Relaxed structures from a DFT study of these cases:
- the reaction Hf(HCOO)* + F* + HCOOH(g) → Hf(HCOO)2* + HF(g) at a top Hf atom (originally bonded to 6 F; already out on the surface, 6.3 Å from its lattice site) on fluorinated monoclinic HfO2(-111), with 18.3 F per nm²
- the reaction Hf(HCOO)2* + 2 F* → Hf vacancy + HfF2(HCOO)2(g) at a top Hf atom (originally bonded to 6 F; already out on the surface, 6.3 Å from its lattice site) on fluorinated monoclinic HfO2(-111), with 18.3 F per nm²
- the reaction Hf* + 4 F* → Hf vacancy + HfF4(g) at a top Hf atom (originally bonded to 6 F; already out on the surface, 6.3 Å from its lattice site) on fluorinated monoclinic HfO2(-111), with 18.3 F per nm²
- the reaction Hf* + 4 F* + 2 HCOOH(g) → Hf vacancy + HfF2(HCOO)2(g) + 2 HF(g) at a top Hf atom (originally bonded to 6 F; already out on the surface, 6.3 Å from its lattice site) on fluorinated monoclinic HfO2(-111), with 18.3 F per nm²
- a top Hf atom (originally bonded to 6 F; already out on the surface, 6.3 Å from its lattice site) carrying 1 HCOO (the surface has 1 F fewer) on fluorinated monoclinic HfO2(-111), with 18.3 F per nm²
- a top Hf atom (originally bonded to 6 F; already out on the surface, 6.3 Å from its lattice site) carrying 2 HCOO (the surface has 2 F fewer) on fluorinated monoclinic HfO2(-111), with 18.3 F per nm²

They can include metastable forms and reference structures, such as a clean host or a free molecule. Learned potentials proposed many of the starting structures, and made any amorphous part.

A slab (C2F46H2Hf36O52), relaxed in r2SCAN+rVV10 with the first 48 atoms held:
138
Lattice="11.8704 0 0 -4.9449 11.0328 0 0 0 30" pbc="T T F"
F 9.338 1.95 6.002
F 3.736 5.632 6
F -1.868 9.308 6
F 6.496 1.331 6.55
F 0.893 5.012 6.549
F 7.156 8.689 6.55
F 2.478 2.904 6.79
F 8.741 6.584 6.793
F 3.136 10.257 6.793
F -0.059 2.375 6.91
F 6.208 6.051 6.912
F 0.603 9.726 6.913
F 7.902 3.656 7.112
F 2.297 7.333 7.113
F -3.308 11.009 7.113
F 10.588 0.273 7.436
F 4.982 3.952 7.436
F -0.624 7.63 7.437
O 4.238 0.622 7.831
Hf 9.644 2.478 7.787
O -1.368 4.301 7.831
Hf 4.039 6.155 7.787
O 4.898 7.978 7.832
Hf -1.566 9.832 7.787
Hf 6.326 0.195 8.047
Hf 0.721 3.875 8.045
Hf 6.986 7.552 8.046
Hf 3.796 2.488 8.232
Hf -1.809 6.166 8.234
Hf 4.457 9.844 8.233
F 8.348 0.873 8.5
F 2.743 4.551 8.499
F -2.862 8.229 8.502
Hf 0.484 0.349 8.714
Hf 6.749 4.027 8.713
Hf 1.143 7.705 8.713
F 1.806 2.053 8.871
O 5.873 2.157 8.941
F 8.072 5.729 8.873
O 0.267 5.835 8.941
F 2.467 9.407 8.875
O 6.533 9.512 8.942
O -0.677 2.062 9.205
O 5.588 5.74 9.205
O -0.017 9.419 9.206
O 8.494 3.226 9.455
O 2.889 6.904 9.455
O -2.716 10.583 9.456
O 3.799 2.895 10.186
O -1.803 6.556 10.18
O 4.48 10.296 10.16
O 6.61 0.216 10.511
O 1.003 3.863 10.518
O 7.262 7.54 10.495
O 0.214 0.265 10.801
O 6.479 3.937 10.8
O 0.872 7.608 10.821
Hf 5.487 1.989 11.122
Hf -0.102 5.657 11.123
Hf 6.158 9.326 11.092
O 4.852 7.781 11.223
O 4.21 0.414 11.263
Hf -0.27 2.303 11.253
O -1.386 4.086 11.319
Hf 5.96 5.999 11.31
Hf 0.368 9.673 11.312
Hf 8.533 3.486 11.454
Hf 2.925 7.155 11.507
O -1.579 9.034 11.531
Hf -2.676 10.83 11.512
O 9.66 1.706 11.566
O 4.021 5.359 11.556
Hf 8.366 0.125 11.719
Hf -2.853 7.473 11.735
Hf 2.773 3.767 11.793
O 8.002 5.495 12.043
O 2.429 9.217 11.986
O 1.741 1.817 12.073
O 7.291 1.954 12.338
O 1.641 5.592 12.35
O -3.972 9.275 12.305
O 5.1 10.2 12.62
O 4.471 2.843 12.667
O -1.155 6.547 12.653
F -0.191 2.59 13.325
O 5.958 6.396 13.349
O 0.419 9.933 13.367
F 8.851 3.698 13.596
O 3.226 7.398 13.61
O -2.26 10.989 13.608
O -3.235 7.349 13.831
O 2.376 3.611 13.904
O 3.055 11.017 13.855
Hf 7.551 5.448 14.123
Hf 2.146 9.139 14.09
O 0.196 0.043 14.243
Hf 1.48 1.624 14.201
O 6.506 3.723 14.314
F 0.772 7.42 14.342
F 5.595 1.273 14.512
F -0.033 5.118 14.455
Hf 7.692 2.017 14.593
Hf 2.007 5.585 14.609
F 6.152 8.723 14.581
Hf -3.549 9.335 14.586
Hf 5.168 10.741 14.577
Hf 4.532 3.337 14.706
Hf -1.289 6.84 14.655
O 9.695 1.621 14.828
O 4.06 5.24 14.929
O -1.499 8.798 14.992
Hf -0.702 10.661 15.127
Hf 4.789 7.11 15.167
F 3.281 1.743 15.297
F 9.185 5.545 15.382
F 3.908 9.226 15.362
F 1.097 9.614 15.741
F 0.374 2.221 15.834
F 6.569 6.115 15.757
F 2.7 7.1 15.915
F -2.784 10.775 15.923
F 8.45 3.226 16.139
O 7.337 0.909 16.33
F 1.725 4.704 16.291
F 7.952 8.483 16.251
F 5.157 3.053 16.5
F 10.596 0.109 16.564
O -0.585 6.426 16.645
Hf 10.339 2.269 16.799
F 4.526 0.105 16.943
O -1.103 4.281 16.949
F 4.998 7.562 16.99
C -0.585 5.366 17.325
C 7.637 1.03 17.556
O 8.726 1.481 17.973
H 6.889 0.695 18.28
H -0.123 5.404 18.316
F -0.573 1.998 18.401

A slab (C2F46H2Hf36O52), relaxed in r2SCAN+rVV10 with the first 48 atoms held:
138
Lattice="11.8704 0 0 -4.9449 11.0328 0 0 0 30" pbc="T T F"
F 9.338 1.95 6.002
F 3.736 5.632 6
F -1.868 9.308 6
F 6.496 1.331 6.55
F 0.893 5.012 6.549
F 7.156 8.689 6.55
F 2.478 2.904 6.79
F 8.741 6.584 6.793
F 3.136 10.257 6.793
F -0.059 2.375 6.91
F 6.208 6.051 6.912
F 0.603 9.726 6.913
F 7.902 3.656 7.112
F 2.297 7.333 7.113
F -3.308 11.009 7.113
F 10.588 0.273 7.436
F 4.982 3.952 7.436
F -0.624 7.63 7.437
O 4.238 0.622 7.831
Hf 9.644 2.478 7.787
O -1.368 4.301 7.831
Hf 4.039 6.155 7.787
O 4.898 7.978 7.832
Hf -1.566 9.832 7.787
Hf 6.326 0.195 8.047
Hf 0.721 3.875 8.045
Hf 6.986 7.552 8.046
Hf 3.796 2.488 8.232
Hf -1.809 6.166 8.234
Hf 4.457 9.844 8.233
F 8.348 0.873 8.5
F 2.743 4.551 8.499
F -2.862 8.229 8.502
Hf 0.484 0.349 8.714
Hf 6.749 4.027 8.713
Hf 1.143 7.705 8.713
F 1.806 2.053 8.871
O 5.873 2.157 8.941
F 8.072 5.729 8.873
O 0.267 5.835 8.941
F 2.467 9.407 8.875
O 6.533 9.512 8.942
O -0.677 2.062 9.205
O 5.588 5.74 9.205
O -0.017 9.419 9.206
O 8.494 3.226 9.455
O 2.889 6.904 9.455
O -2.716 10.583 9.456
O 3.8 2.9 10.183
O -1.806 6.551 10.182
O 4.482 10.293 10.162
O 6.606 0.211 10.504
O 1.001 3.866 10.519
O 7.262 7.543 10.497
O 0.213 0.263 10.8
O 6.476 3.939 10.799
O 0.871 7.607 10.821
Hf 5.488 1.986 11.12
Hf -0.103 5.657 11.125
Hf 6.155 9.33 11.098
O 4.851 7.785 11.23
O 4.21 0.409 11.261
Hf -0.273 2.304 11.252
O -1.385 4.084 11.331
Hf 5.96 6.001 11.31
Hf 0.371 9.671 11.311
Hf 8.526 3.484 11.461
Hf 2.923 7.158 11.508
O -1.58 9.026 11.526
Hf -2.672 10.819 11.499
O 9.66 1.709 11.566
O 4.021 5.361 11.557
Hf 8.365 0.13 11.714
Hf -2.856 7.467 11.739
Hf 2.777 3.77 11.787
O 1.748 1.814 12.045
O 7.998 5.496 12.042
O 2.43 9.218 11.984
O 7.281 1.951 12.325
O -3.974 9.274 12.312
O 1.639 5.595 12.355
O 5.118 10.222 12.631
O 4.463 2.829 12.664
O -1.155 6.544 12.659
F -0.176 2.569 13.345
O 5.957 6.396 13.348
O 0.42 9.932 13.367
F 8.832 3.707 13.597
O 3.215 7.403 13.612
O -2.265 10.971 13.602
O -3.239 7.341 13.836
O 3.069 11.017 13.825
O 2.377 3.61 13.901
Hf 7.542 5.435 14.127
Hf 2.148 9.151 14.094
Hf 1.509 1.601 14.156
O 0.191 0.05 14.289
O 6.486 3.718 14.338
F 0.767 7.424 14.365
F -0.028 5.113 14.467
F 5.591 1.266 14.555
Hf 7.658 1.989 14.628
Hf 2.009 5.594 14.606
F 6.145 8.735 14.58
Hf -3.557 9.325 14.585
Hf 5.155 10.767 14.591
Hf 4.519 3.348 14.705
Hf -1.295 6.831 14.659
O 9.703 1.659 14.836
O 4.054 5.254 14.913
O -1.505 8.789 14.996
Hf -0.699 10.647 15.141
Hf 4.79 7.12 15.168
F 3.285 1.721 15.273
F 9.18 5.533 15.383
F 3.913 9.234 15.357
F 1.104 9.649 15.743
F 6.566 6.12 15.756
F 2.703 7.103 15.918
F -2.786 10.759 15.933
O 0.581 2.174 15.996
F 7.536 0.903 16.22
F 8.396 3.245 16.17
F 1.743 4.708 16.304
F 7.937 8.487 16.256
F 5.028 3.083 16.529
F 10.523 0.179 16.628
O -0.619 6.402 16.659
Hf 10.159 2.272 16.822
F 4.474 0.098 16.954
O -1.107 4.246 16.96
F 5.004 7.569 16.988
C 0.978 2.067 17.231
C -0.632 5.349 17.345
H 2.044 1.97 17.45
O 0.114 2.078 18.112
F 9.216 1.954 18.397
H -0.213 5.405 18.355
